Simulation summary

DFT-PBEsol gives Ba2Sb in Fm-3m an electronic DOS in a window of about ±0.2 eV centered on the Fermi energy of 0.908 states/eV per atom, an average electron speed at the Fermi level of 3.153 10⁵ m/s, a shear modulus (VRH average) of 8.85 GPa, a Hill-averaged Young's modulus of 23.92 GPa, a C11 of 45.24 GPa and a C12 of 17.58 GPa.

mBEEF gives delta′-NbN ((11-20)-plane biaxial strain: +1%, cell clamped out of plane) an electronic DOS in a window of about ±0.2 eV centered on the Fermi energy of 0.194 states/eV per atom, an average electron speed at the Fermi level of 4.358 10⁵ m/s, an energy relative to the unstrained structure of 6.449 meV atom⁻¹ and an average in-plane stress (tensile positive) of 7.753 GPa.

DFT-PBEsol predicts that Zr₆ZnAg in Pm-3 has an electronic DOS in a window of about ±0.2 eV centered on the Fermi energy of 1.144 states/eV per atom, a shear modulus (VRH average) of 49.51 GPa, a Hill-averaged Young's modulus of 128.8 GPa, a C11 of 199.7 GPa, a C12 of 61.62 GPa and a C44 of 39.54 GPa.

HSEsol+SOC predicts that Cu₃AsTe₂Se₂ in C2 (+2% strain applied along the [001] axis) has an electronic DOS in a window of about ±0.2 eV centered on the Fermi energy of 0.029 states/eV per atom, an energy relative to the unstrained structure of 1.376 meV atom⁻¹ and a uniaxial stress (tension positive) of 0.954 GPa.

DFT (LDA) predicts that HfIrSn in F-43m has an electronic DOS in a window of about ±0.2 eV centered on the Fermi energy of 1.350 states/eV per atom, an average electron speed at the Fermi level of 2.559 10⁵ m/s, a shear modulus (VRH average) of 48.96 GPa, a Hill-averaged Young's modulus of 134.6 GPa, a C11 of 253.5 GPa and a C12 of 142.5 GPa.

DFT (LDA) gives WAl in P-6m2 (lattice parameters set to TiAl values) an electronic DOS in a window of about ±0.2 eV centered on the Fermi energy of 0.652 states/eV per atom and an average electron speed at the Fermi level of 6.057 10⁵ m/s.

DFT-PBEsol predicts that TiRh₂ in Cmmm has an electronic DOS in a window of about ±0.2 eV centered on the Fermi energy of 0.693 states/eV per atom, a ħω_p (directional average) of 4.879 eV and an orientation-averaged ρλ product of 9.457 10⁻¹⁶ Ω m².

LDA (VWN) predicts that Mo2In3Sb in Fmm2 has an electronic DOS in a window of about ±0.2 eV centered on the Fermi energy of 0.462 states/eV per atom.

DFT-r2SCAN predicts that NbTiPtSe₆ in P3m1 has an electronic DOS in a window of about ±0.2 eV centered on the Fermi energy of 0.353 states/eV per atom.

DFT-r2SCAN gives NiSn in P6₃/mmc an electronic DOS in a window of about ±0.2 eV centered on the Fermi energy of 0.501 states/eV per atom and an average electron speed at the Fermi level of 7.239 10⁵ m/s.

DFT-PBEsol gives Pd₅In in R32 (lattice parameters set to Ag₅In values) an electronic DOS in a window of about ±0.2 eV centered on the Fermi energy of 1.058 states/eV per atom, a ħω_p (directional average) of 4.159 eV, a ħω_p,ab of 4.574 eV, an ω_p ∥ c of 3.171 eV, an orientation-averaged ρλ product of 12.21 10⁻¹⁶ Ω m² and a product of resistivity and electron mean free path in the ab plane of 10.08 10⁻¹⁶ Ω m².

PBEsol+SOC gives Sr₂GaGe in Amm2 an electronic DOS in a window of about ±0.2 eV centered on the Fermi energy of 0.429 states/eV per atom and an average electron speed at the Fermi level of 3.271 10⁵ m/s.